DFT results

Calculations on yttrium orthoaluminate (YAlO₃) [No. 167] (ε_biax = +1.5% in the (0001) plane) with PW91 yield a theoretical bandgap of 4.87 eV.
Calculations on NbWV2Se8 [Imm2] with DFT (PBEsol) yield a formation enthalpy of -0.48 eV atom⁻¹.
Calculations on Zn₃MgSe₄ [No. 221] with SevenNet-l3i5 (machine-learned potential) yield a B0 of 68 GPa.
With mBJ, we obtain for B₃PAs₂ [No. 44] (ε_biax = +1.6% in the (100) plane) a theoretical bandgap of 1.65 eV.
Calculations on PtHfSi [No. 216] with SevenNet-l3i5 (machine-learned potential) yield a lowest zone-center optical phonon frequency (negative if imaginary) of 174.0 1/cm.
Calculations on AlB₃N₄ [No. 25] (pressurized to 3 GPa) with GLLB-SC (remark: doubtful) yield a directional harmonic mean hole mass ⟨1/mh*⟩⁻¹ of 1.262 m_e.
Calculations on a two-dimensional (2D) nanosheet of Nb₂SnS₆ with DFT (PBE) (remark: doubtful) yield a density of states N(E) averaged over approximately EF ± 0.2 eV of 0.231 states/eV per atom.
With DFT-LDA, we obtain for Pb₅Se₂Te₃ [No. 12] (ε_biax = +1% in the (001) plane) (remark: doubtful: the gap is so narrow that the bands may be inverted) a directional harmonic mean hole mass ⟨1/mh*⟩⁻¹ of 0.078 m_e.
With DFT (PBEsol), we obtain for C₃Si₃N₈ [No. 174] an atomic volume of 8.2 Å³ per atom.
Calculations on TiHf₂O₆ [No. 139] with DFT (PBEsol) yield a formation enthalpy of -3.36 eV atom⁻¹.
With r2SCAN+rVV10, we obtain for AlBP₂ [No. 164] an atomic volume of 13.8 Å³ per atom.
With r2SCAN meta-GGA, we obtain for Ni₃PtFe₃ [No. 160] a magnetic moment of 1.61 μB per atom.
Calculations on Al₄P₂AsSb [No. 25] with PBE0@PBE yield a theoretical bandgap of 1.81 eV.
With DFT (PBEsol), we obtain for Ga₂NAs [No. 6] an average As-site bond length (4 nearest neighbors) of 2.381 Å.
Calculations on In₄PAsSb₂ [No. 8] with PET-OMAD-S (machine-learned potential) yield a lowest zone-center optical phonon frequency (negative if imaginary) of 32.39 1/cm.
Calculations on Sc₂YN₃ [No. 164] (uniaxial [0001] strain of -1%) with DFT (PBEsol) yield a theoretical bandgap of 0.00 eV.